crystal, case, method, ΔE_RPA (top − best non-top site) for H adsorption [eV]
beta1-ZnPd(101), sites: 2, the study of adsorption in the RPA (on RPBE's orbitals and structures), 0.26